Co₄Rh (I4/m); PBEsol; net magnetic moment μ 1.49 μB/atom
Co₅Pd₃ (R3m), under 2.5 GPa; PBEsol; net magnetic moment μ 1.22 μB/atom
Mn₂Ge (P6̄2m); AM05+SOC; net magnetic moment μ 1.86 μB/atom
CrPd₆In (P4/mmm), uniaxial [100] strain of +0.5%; r2SCAN; net magnetic moment μ 0.00 μB/atom
CuCo2Sn2 (Pmma); PBEsol; net magnetic moment μ 0.11 μB/atom
TaWCo₉Cu (R3m); PBEsol; net magnetic moment μ 0.69 μB/atom
HoIr₃Cu₂ (P6/mmm), at the lattice parameters of HoCo₃Cu₂; HSE06; net magnetic moment μ 0.41 μB/atom
FeCo4Ni2 (R3m), -0.5% biaxial strain in the (0001) plane; PBEsol; net magnetic moment μ 1.43 μB/atom
Pb₃ZrTiRuO₉ (Amm2), -1.2% (100) biaxial strain; HSE06; net magnetic moment μ 0.13 μB/atom
Sc3Zr3MnSb2 (P-62m); r2SCAN; net magnetic moment μ 0.24 μB/atom
YZr₂Co₃ (P4/mmm); MS2 (remark: doubtful); net magnetic moment μ 0.41 μB/atom
Ta₂CrPd₉ (P4/mmm); r2SCAN; net magnetic moment μ 0.36 μB/atom
Hf₂CrNi (P4/mmm), at the lattice parameters of Hf₂CrPt; vdW-DF-C09 (remark: doubtful); net magnetic moment μ 0.27 μB/atom
Mg₃MnO₄ (Pmmm), -0.8% (010) biaxial strain; PBEsol; net magnetic moment μ 0.00 μB/atom
CrAl₂ (Pnma), ferromagnetic configuration; r2SCAN+SOC; net magnetic moment μ 0.62 μB/atom
WTi2Se6 (P-31m); PBEsol+SOC; net magnetic moment μ 0.17 μB/atom
DyRu2Si2 (I4/mmm); PBEsol; net magnetic moment μ 0.96 μB/atom
Fe₂PtAu₃Ir₂ (Pmmm), -0.8% (010) biaxial strain; PBEsol; net magnetic moment μ 1.05 μB/atom
CoAg4Cu5 (P3m1); LDA; net magnetic moment μ 0.16 μB/atom
α-O, (100) biaxial strain, ε_∥ = -4.5%, ε_⊥ = 0; r2SCAN0; net magnetic moment μ 1.00 μB/atom
CoPt3Ni3 (Imm2); r2SCAN; net magnetic moment μ 0.78 μB/atom
gamma-MnS (P63mc), spins 90° spiral; PBEsol; net magnetic moment μ 0.00 μB/atom
Cs₂MnF₆ (P3̄m1); HSE06; net magnetic moment μ 0.33 μB/atom
FeIr₄Mg₃ (P4/mmm); r2SCAN+rVV10; net magnetic moment μ 0.47 μB/atom